Simulation summary

amorphous In-Ga-Zn oxide (In:Ga:Zn = 2:1:3), Zn atom (bonded to 4 O; 2.02 Å from the defect) at an O vacancy (charge +2; the missing O was bonded to 1 Ga and 2 Zn; nearest metals Zn at 2.0 Å, Ga at 2.4 Å, Zn at 2.7 Å, Zn at 2.8 Å and Ga at 3.3 Å) by DFT-r2SCAN (remark: not checked against measurements; a learned potential made the glass; includes a lasting rearrangement of the glass; without the cell's charged background, about 0.2 eV higher per unit of positive charge; with the core hole its sign may differ) -> initial-state Zn 1s binding energy relative to the average for zinc in the defect-free film 0.32 eV, ΔEB(Zn 1s, initial state) with respect to the same site in the defect-free cell 0.51 eV
amorphous In-Ga-Zn oxide (In:Ga:Zn = 2:3:1), Zn atom (bonded to 4 O; 3.49 Å from the defect) at interstitial H (charge -1; as a hydroxyl; nearest metals Ga at 2.5 Å, In at 2.7 Å, Ga at 2.9 Å, In at 2.9 Å and Ga at 3.1 Å) by DFT-r2SCAN (remark: not checked against measurements; a learned potential made the glass; metals trap two of the electrons, and in HSE06 such forms are almost never as stable as charge +1; without the cell's charged background, about 0.2 eV higher per unit of positive charge; with the core hole its sign may differ) -> initial-state Zn 1s binding energy relative to the average for zinc in the defect-free film -0.30 eV, ΔEB(Zn 1s, initial state) with respect to the same site in the defect-free cell -0.07 eV
amorphous In-Zn oxide (In:Zn = 1:1), Zn atom (bonded to 4 O; to 5 O without the defect; 2.55 Å from the defect) at an O vacancy (charge 0; the missing O was bonded to 2 In and 2 Zn; nearest metals In at 1.7 Å, In at 2.0 Å, Zn at 2.1 Å, Zn at 2.5 Å and In at 3.6 Å) by DFT-r2SCAN (remark: not checked against measurements; a learned potential made the glass; with the core hole its sign may differ) -> initial-state Zn 1s binding energy relative to the average for zinc in the defect-free film 0.46 eV, ΔEB(Zn 1s, initial state) with respect to the same site in the defect-free cell 0.31 eV
amorphous GaZnO_x (Ga/Zn = 1/2), Zn atom (bonded to 4 O; 2.41 Å from the defect) at an O vacancy holding one H (charge +1; as H on metal; the missing O was bonded to 1 Ga and 3 Zn; nearest metals Zn at 1.8 Å, Zn at 1.9 Å, Zn at 2.8 Å, Ga at 3.0 Å and Zn at 3.2 Å) by DFT-r2SCAN (remark: not checked against measurements; a learned potential made the glass; includes a lasting rearrangement of the glass; without the cell's charged background, about 0.2 eV higher per unit of positive charge; with the core hole its sign may differ) -> initial-state Zn 1s binding energy relative to the average for zinc in the defect-free film 0.00 eV, ΔEB(Zn 1s, initial state) with respect to the same site in the defect-free cell 0.36 eV
glassy InGaZnO4, Zn atom (with a share of the trapped electrons; neighbours O at 1.98, 2.01 and 2.10 Å; nearest metal Ga at 2.50 Å; 1.64 Å from the defect) at an O vacancy with one H 2.2 Å away (charge -1; as H on metal; the missing O was bonded to 1 Ga and 2 Zn; the metals nearest to the vacant site are Zn at 1.6 Å, Ga at 1.7 Å, Zn at 1.7 Å, Zn at 2.7 Å and Zn at 3.3 Å) by DFT-r2SCAN (remark: not checked against measurements; a learned potential made the glass; it may ionize in a larger cell; metals trap two of the electrons, and in HSE06 such forms are almost never as stable as charge +1; without the cell's charged background, about 0.2 eV higher per unit of positive charge; with the core hole its sign may differ) -> initial-state Zn 1s binding energy relative to the average for zinc in the defect-free film 0.68 eV, ΔEB(Zn 1s, initial state) with respect to the same site in the defect-free cell 0.81 eV
amorphous In-Zn oxide (In:Zn = 1:5), Zn atom (bonded to 4 O; 3.52 Å from the defect) at interstitial H (charge +1; as a hydroxyl; nearest metals Zn at 2.4 Å, Zn at 2.5 Å, Zn at 2.5 Å, Zn at 2.6 Å and In at 2.7 Å) by DFT-r2SCAN (remark: not checked against measurements; a learned potential made the glass; without the cell's charged background, about 0.2 eV higher per unit of positive charge; with the core hole its sign may differ) -> initial-state Zn 1s binding energy relative to the average for zinc in the defect-free film 0.04 eV, ΔEB(Zn 1s, initial state) with respect to the same site in the defect-free cell -0.07 eV
amorphous GaZnO_x (Ga/Zn = 1/1), Zn atom (bonded to 5 O; 3.97 Å from the defect) at interstitial H (charge +1; as a hydroxyl; nearest metals Ga at 2.4 Å, Zn at 2.6 Å, Zn at 2.6 Å, Ga at 2.6 Å and Zn at 2.7 Å) by DFT-r2SCAN (remark: not checked against measurements; a learned potential made the glass; without the cell's charged background, about 0.2 eV higher per unit of positive charge; with the core hole its sign may differ) -> initial-state Zn 1s binding energy relative to the average for zinc in the defect-free film 0.23 eV, ΔEB(Zn 1s, initial state) with respect to the same site in the defect-free cell 0.39 eV
amorphous GaZnO_x (Ga/Zn = 1/5), Zn atom (neighbours O at 1.96, 1.96, 2.03 and 2.14 Å; nearest metal Zn at 2.88 Å), defect-free, quenched sample 7 by DFT-r2SCAN (remark: not checked against measurements; a learned potential made the glass) -> initial-state Zn 1s binding energy relative to the average for zinc in the defect-free film 0.14 eV